Calculations on H/RuAl(110) with 4.0 H atoms nm⁻² adsorbed on the originally clean surface (1.00 nm^2 surface supercell) with r²SCAN+rVV10 (remark: r2SCAN+rVV10's magnetism here may be an artefact; this method missed its lab check on level shifts) yield a work function of 4.81 eV and a work function change relative to the unmodified surface of -0.02 eV.

With PBEsol on rescaled r²SCAN geometries, we obtain for an unsupported nanowire of diameter 0.45 nm with its axis along [110], made of iridium (Fm-3m) (3 atoms in one repeat length) (remark: this method missed its lab check on elements' work functions; the relaxation wasn't fully converged) a work function of 5.21 eV.

With r²SCAN+rVV10, we obtain for a pseudomorphic Mo film on Fe(100) (2 ML film) a work function of 4.42 eV, a nearest-neighbour distance between first-layer atoms and substrate Fe atoms of 2.55 Å, a mean Bader charge per first-layer atom of 0.18 e, a layer-resolved Hirshfeld spin moment per atom of the top layer, absolute value of 0.22 μB and a surface-layer d-band centre with respect to the Fermi level of -0.09 eV.

Calculations on NH adlayer on the Mo(111) surface (cell cross-section 1.2 nm^2) with rev-vdW-DF2 (remark: the surface itself rearranges) yield an electron work function at a surface coverage of 9.2 nm⁻² of 3.00 eV, a mean Bader charge per adsorbate at 9.2 per nm² of -0.94 e, an electron work function at a surface coverage of 11.6 nm⁻² of 3.15 eV, a mean Bader charge per adsorbate at 11.6 per nm² of -0.92 e, an electron work function at a surface coverage of 12.5 nm⁻² of 3.31 eV and a mean Bader charge per adsorbate at 12.5 per nm² of -0.90 e.

Calculations on I overlayer of adatoms on Al-terminated Ni$_2$Al$_3$(10-11) (cell cross-section 1.21 nm^2) with rev-vdW-DF2 yield an electron work function at a surface coverage of 0.8 nm⁻² of 4.08 eV, a mean Bader charge per adsorbate at 0.8 per nm² of -0.73 e, an electron work function at a surface coverage of 1.7 nm⁻² of 4.24 eV, a mean Bader charge per adsorbate at 1.7 per nm² of -0.73 e, an electron work function at a surface coverage of 2.5 nm⁻² of 4.45 eV and a mean Bader charge per adsorbate at 2.5 per nm² of -0.72 e.

Calculations on CH$_3$CH(CH$_2$)CH$_3$ on IrAl(110) with mixed Al/Ir termination (cell cross-section 1.02 nm^2) with rev-vdW-DF2 (remark: the surface itself rearranges; a forced packing, past saturation) yield an electron work function at a surface coverage of 6.8 nm⁻² of 4.12 eV and a mean Bader charge per adsorbate at 6.8 per nm² of -0.39 e.

Calculations on a freestanding 1.14-nm-thick (001)-oriented thin film of tantalum monophosphide (I4$_1$md) (8 atomic planes, top and bottom surfaces differ, upper one terminated by Ta) with r2SCAN meta-GGA (remark: this method missed its lab check on elements' work functions; magnetic here, unlike the bulk, perhaps spuriously) yield a WF (avg. of top and bottom faces) of 4.73 eV.

With RPBE on rescaled r²SCAN geometries, we obtain for a freestanding 1.24-nm-thick (110)-oriented thin film of ruthenium monosilicide (Pm-3m) (6-atomic-layer-thick film) (remark: this method missed its lab check on elements' work functions) a work function of 4.79 eV.